Computed values

At the HSE06//r²SCAN+rVV10 level, the removal of one surface atom as SiH2(g) on Si(110)-H surface with 4.8 nm⁻² of additional adsorbed H on top of one H per top Si atom (1.25 nm² surface cell) (remark: not checked against measurements; a rebuilt layer, which a real surface needn't reach; an upper bound) shows a removal energy of the most easily removed site found, with surface species providing any ligands of 2.52 eV. According to r²SCAN+rVV10, the removal of one surface atom as AlBr3(g) on clean Al(110) surface after uptake of 8.9 Br atoms/nm² (0.90 nm² surface cell) (remark: not checked against measurements; a rebuilt layer, which a real surface needn't reach; an upper bound) has a removal energy of the most easily removed site found, with surface species providing any ligands of 1.28 eV. At the rev-vdW-DF2//r²SCAN+rVV10 level, the removal of one surface atom as GeH2(g) on H-covered Ge(100) at 4.7 H atoms/nm², starting from the clean p(2×2) buckled-dimer surface (1.28 nm² surface cell) (remark: not checked against measurements; an upper bound) shows a removal energy of the most easily removed site found, with surface species providing any ligands of 4.11 eV. At the rev-vdW-DF2//r²SCAN+rVV10 level, the removal of one surface atom as NH3(g) on AlN(10-10) (initially clean) + 3.2 HF(ads) per nm² (0.93 nm² surface cell) (remark: not checked against measurements; an upper bound) shows a removal energy of the most easily removed site found, with surface species providing any ligands of 5.96 eV. According to RPBE//r²SCAN+rVV10, the removal of one surface atom as CuCl(g) on initially bare Cu(100), after adsorbing 3.9 Cl per nm² (1.01 nm² cell) (remark: not checked against measurements; an upper bound) has a removal energy of the most easily removed site found, with surface species providing any ligands of 2.79 eV. At the rev-vdW-DF2//r²SCAN+rVV10 level, the removal of one surface atom as LaF3(g) on surface-hydroxylated hexagonal La2O3(0001) with a rearranged, OH-bearing structure, after replacement of 7.5 × 10¹⁴ OH/cm² with F (1.20 nm² surface cell) (remark: not checked against measurements; an upper bound) shows a removal energy of the most easily removed site found, with surface species providing any ligands of 6.22 eV. At the RPBE//r²SCAN+rVV10 level, the removal of one surface atom as H2O(g) on rearranged, initially bare monoclinic HfO2(001) surface at an adsorbed HF coverage of 2.8 nm⁻² (1.05 nm² surface cell) (remark: not checked against measurements; a rebuilt layer, which a real surface needn't reach; an upper bound) shows a removal energy of the most easily removed site found, with surface species providing any ligands of 1.16 eV. According to r²SCAN+rVV10, the removal of one surface atom as NO(g) on initially bare TiN(100), after adsorbing 5.6 O per nm² (0.71 nm² cell) (remark: not checked against measurements; a rebuilt layer, which a real surface needn't reach; an upper bound) has a removal energy of the most easily removed site found, with surface species providing any ligands of 6.56 eV. At the rev-vdW-DF2//r²SCAN+rVV10 level, the removal of one surface atom as RuO3(g) on clean Ru(0001) surface after uptake of 23.8 O atoms/nm² (0.76 nm² surface cell) (remark: not checked against measurements; a rebuilt layer, which a real surface needn't reach; an upper bound; r2SCAN+rVV10's magnetism here may be an artefact) shows a removal energy of the most easily removed site found, with surface species providing any ligands of 3.30 eV. According to RPBE//r²SCAN+rVV10, the removal of one surface atom as InF3(g) on initially bare bixbyite In2O3(111), after adsorbing 3.4 HF per nm² (1.78 nm² cell) (remark: not checked against measurements; a rebuilt layer, which a real surface needn't reach; an upper bound) has a removal energy of the most easily removed site found, with surface species providing any ligands of 2.94 eV. According to RPBE//r²SCAN+rVV10, the removal of one surface atom as MoF4(g) on initially bare Mo(110), after adsorbing 28.6 F per nm² (0.84 nm² cell) (remark: not checked against measurements; a rebuilt layer, which a real surface needn't reach; an upper bound) has a removal energy of the most easily removed site found, with surface species providing any ligands of 0.80 eV. At the RPBE//r²SCAN+rVV10 level, the removal of one surface atom as PCl3(g) on initially bare InP(110), after adsorbing 4.1 HCl per nm² (1.47 nm² cell) (remark: not checked against measurements; an upper bound) shows a removal energy of the most easily removed site found, with surface species providing any ligands of 3.82 eV. At the rev-vdW-DF2//r²SCAN+rVV10 level, the removal of one surface atom as Ni(g) on (010)-oriented NiSi (Pnma axes, b shortest) with 10.6 bromine atoms per square nanometer adsorbed on its previously bare surface (1.13 nm² surface cell) (remark: not checked against measurements; a rebuilt layer, which a real surface needn't reach; an upper bound; the starting surface has a lower form) shows a removal energy of the most easily removed site found, with surface species providing any ligands of 5.56 eV. At the rev-vdW-DF2//r²SCAN+rVV10 level, the removal of one surface atom as Ni(g) on clean Ni(111) surface after uptake of 1.6 H atoms/nm² (0.62 nm² surface cell) (remark: not checked against measurements; an upper bound; its electronic state is in doubt) shows a removal energy of the most easily removed site found, with surface species providing any ligands of 6.05 eV. At the r²SCAN+rVV10 level, the removal of one surface atom as ZrF4(g) on rearranged fluorinated m-ZrO2(-111) with surface F, after HF adsorption to a coverage of 6.0 nm⁻² (1.33 nm² surface cell) (remark: not checked against measurements; a rebuilt layer, which a real surface needn't reach; an upper bound) shows a removal energy of the most easily removed site found, with surface species providing any ligands of 2.76 eV. At the HSE06//r²SCAN+rVV10 level, the removal of one surface atom as GeH2(g) on initially bare Si0.5Ge0.5(100), with buckled dimers (p(2×2)), after adsorbing 6.5 HF per nm² (1.23 nm² surface cell) (remark: not checked against measurements; a rebuilt layer, which a real surface needn't reach; an upper bound; one random arrangement of the alloy) shows a removal energy of the most easily removed site found, with surface species providing any ligands of 2.63 eV. According to RPBE//r²SCAN+rVV10, the removal of one surface atom as Ag(g) on clean Ag(111) surface after uptake of 4.6 Cl atoms/nm² (0.86 nm² surface cell) (remark: not checked against measurements; an upper bound) has a removal energy of the most easily removed site found, with surface species providing any ligands of 2.16 eV. According to RPBE//r²SCAN+rVV10, the removal of one surface atom as SiCl4(g) on β-Si3N4(10-10) after exchange of 1.5 N/nm² for Cl at a Cl:N ratio of 3:1, starting from the bare surface (1.32 nm² surface cell) (remark: not checked against measurements; a rebuilt layer, which a real surface needn't reach; an upper bound) has a removal energy of the most easily removed site found, with surface species providing any ligands of 6.56 eV. According to RPBE//r²SCAN+rVV10, the removal of one surface atom as ZnF2(g) on fluorinated wz-ZnO(0001) (initially 5.6 μ-F/nm²) with 0.9 O/nm² replaced at 2 F per O (1.08 nm² surface cell) (remark: not checked against measurements; a rebuilt layer, which a real surface needn't reach; an upper bound; the polar slab has an unscreened field) has a removal energy of the most easily removed site found, with surface species providing any ligands of 2.70 eV. According to HSE06//r²SCAN+rVV10, the removal of one surface atom as H2O(g) on hydroxylated rutile SnO2(110), with 4.7 terminal OH and 4.7 bridging OH per nm², after adsorbing 1.6 HF per nm² (1.29 nm² surface cell) (remark: not checked against measurements; an upper bound; sensitive to the slab's thickness) has a removal energy of the most easily removed site found, with surface species providing any ligands of 0.69 eV. According to r²SCAN+rVV10, the removal of one surface atom as Ti(g) on rearranged form of bare C54-TiSi2(001), after adsorbing 11.5 H per nm² (1.57 nm² surface cell) (remark: not checked against measurements; a rebuilt layer, which a real surface needn't reach; an upper bound) has a removal energy of the most easily removed site found, with surface species providing any ligands of 6.68 eV. At the RPBE//r²SCAN+rVV10 level, the removal of one surface atom as MgCl2(g) on MgO(100) (initially clean) + 2.8 HCl(ads) per nm² (1.41 nm² surface cell) (remark: not checked against measurements; a rebuilt layer, which a real surface needn't reach; an upper bound) shows a removal energy of the most easily removed site found, with surface species providing any ligands of 1.57 eV. According to rev-vdW-DF2//r²SCAN+rVV10, the removal of one surface atom as Ga(g) on bare (110) facet of GaAs (1.35 nm² surface cell) (remark: not checked against measurements; an upper bound) has a removal energy of the most easily removed site found, with surface species providing any ligands of 4.36 eV. According to rev-vdW-DF2//r²SCAN+rVV10, the removal of one surface atom as Ir(g) on (111)-oriented iridium with a clean surface (0.76 nm² surface cell) (remark: not checked against measurements; an upper bound) has a removal energy of the most easily removed site found, with surface species providing any ligands of 9.35 eV.